DFT results

With PBE, we obtain for A15 V₃Si [Pm-3n, cubic] (-1% biaxial strain parallel to (001)) a density of 5.821 g/cm^3, an average distance from each atom to its closest neighbor of 2.387 Å, a shortest V–X distance (X in the first shell) of 2.276 Å, a longest V bond length in the first coordination shell of 2.916 Å and a relative change in the (001) interplanar spacing of 1.281 %. Experiment gives unstrained V3Si (cubic, Pm-3n) a density of 5.74 g/cm³. Calculations on AuPt [P4/mmm, tetragonal] with PBEsol yield a density of 20.29 g/cm^3 and an average distance from each atom to its closest neighbor of 2.810 Å. With PBE, we obtain for B2 TiCo [Pm-3m, cubic] a density of 6.670 g/cm^3, an average distance from each atom to its closest neighbor of 2.585 Å, a lattice constant a of 2.985 Å and a mean distance between the titanium site and the 8 closest atoms of 2.585 Å. Experimentally, it has a = 2.995 Å (CsCl type). Calculations on anatase HfO₂ with PBEsol yield a density of 8.467 g/cm^3, an average distance from each atom to its closest neighbor of 2.048 Å, a lattice constant a of 3.973 Å and a mean distance between the hafnium site and the 6 closest atoms of 2.071 Å. When HfO2 (phase not stated) is measured, the density is 10.01 g/cm³. Calculations on WV₂TaO₈ [Cmm2, orthorhombic] with PBEsol (remark: not the ground state) yield a density of 7.794 g/cm^3, an average distance from each atom to its closest neighbor of 1.937 Å, a lattice constant a of 6.602 Å, a length of lattice vector b of 6.680 Å, a lattice constant c of 5.745 Å and a mean distance between the vanadium site and the 6 closest atoms of 1.969 Å. With PBEsol, we obtain for TaScC₂ [R-3m, rhombohedral] a density of 9.047 g/cm^3, an average distance from each atom to its closest neighbor of 2.234 Å, a lattice constant a of 3.173 Å, a lattice constant c of 15.78 Å and a mean distance between the tantalum site and the 6 closest atoms of 2.212 Å. Calculations on WZrS₄ [Pc, monoclinic] with r²SCAN yield a density of 5.777 g/cm^3, an average distance from each atom to its closest neighbor of 2.433 Å, a lattice constant a of 6.095 Å, a length of lattice vector b of 6.070 Å, a lattice constant c of 6.381 Å and a lattice angle β of the conventional cell of 100.9 degrees. Calculations on ordered Hf₀.₅Zr₀.₅GeS₄ [P422, tetragonal] with PBEsol yield a density of 4.982 g/cm^3, an average distance from each atom to its closest neighbor of 2.339 Å, a lattice constant a of 6.326 Å, a lattice constant c of 5.593 Å and a mean distance between the germanium site and the 4 closest atoms of 2.278 Å. With r²SCAN, we obtain for Cu₃Ni₃LiGe [Amm2, orthorhombic] a density of 8.210 g/cm^3, an average distance from each atom to its closest neighbor of 2.482 Å, a lattice constant a of 4.090 Å, a length of lattice vector b of 5.017 Å, a lattice constant c of 8.797 Å and a mean distance between the germanium site and the 12 closest atoms of 2.523 Å. Calculations on Sn₂LaNaO₆ [Fm-3m, cubic] with r²SCAN yield a density of 6.296 g/cm^3, an average distance from each atom to its closest neighbor of 2.180 Å, a lattice constant a of 8.054 Å and a mean distance between the tin site and the 6 closest atoms of 2.014 Å. With PBEsol, we obtain for ordered RuGe₀.₅Si₀.₅ [P2₁/m, monoclinic] a density of 9.034 g/cm^3, an average distance from each atom to its closest neighbor of 2.448 Å, a lattice constant a of 5.824 Å, a length of lattice vector b of 2.981 Å, a lattice constant c of 6.413 Å and a lattice angle β of the conventional cell of 90.55 degrees. With PBEsol, we obtain for ZrSiO4 [P2] a density of 3.007 g/cm^3, an average distance from each atom to its closest neighbor of 1.715 Å, a lattice constant a of 5.606 Å, a length of lattice vector b of 5.800 Å, a lattice constant c of 9.468 Å and a lattice angle β of the conventional cell of 99.44 degrees. When ZrSiO4 (zircon, I41/amd) is measured, the density is 4.669 g/cm³ (X-ray density). With PBEsol, we obtain for NaCl-type GdN (-3% biaxial strain parallel to (001)) a density of 9.966 g/cm^3, an average distance from each atom to its closest neighbor of 2.389 Å, a shortest N–X distance (X in the first shell) of 2.389 Å, a longest N bond length in the first coordination shell of 2.501 Å and a relative change in the (001) interplanar spacing of 1.559 %. Measurements on unstrained GdN (NaCl type, Fm-3m) find a density of 9.1 g/cm³. With PBEsol, we obtain for RhAl4 [I4/m] a density of 4.800 g/cm^3, an average distance from each atom to its closest neighbor of 2.694 Å, a lattice constant a of 6.156 Å, a lattice constant c of 3.849 Å and a mean distance between the rhodium site and the 12 closest atoms of 2.736 Å. Calculations on ordered Hf₀.₂₅Zr₀.₇₅S₂ [Pmmm, orthorhombic] with PBE yield a density of 4.817 g/cm^3, an average distance from each atom to its closest neighbor of 2.701 Å, a lattice constant a of 4.426 Å, a length of lattice vector b of 6.245 Å, a lattice constant c of 8.837 Å and a mean distance between the sulfur site and the 4 closest atoms of 2.707 Å. With PBE, we obtain for TiTaRuCu [F-43m] (-1.6% biaxial strain in the (001) plane) a density of 10.74 g/cm^3, an average distance from each atom to its closest neighbor of 2.704 Å, a shortest Cu–X distance (X in the first shell) of 2.704 Å, a longest Cu bond length in the first coordination shell of 2.704 Å and a relative change in the (001) interplanar spacing of 3.078 %.